Li<sub>Al</sub>-S<sub>N</sub> in wurtzite AlN [P6<sub>3</sub>mc, No. 186] (charge +2, spin 3/2, about C3v symmetry, nucleus: S with 3 Al at 2.27 Å and 1 Li at 2.30 Å, part of the defect, 2.98 Å from the atom with the most spin) was studied in HSE (remark: the ground state is unsure; the isotropic part lacks core polarization), where its A<sub>iso</sub>(³³S) equals 25.4 MHz and its ³³S anisotropic hf interaction constant b (A<sub>parallel</sub> = a<sub>iso</sub> + 2b) equals 2.94 MHz.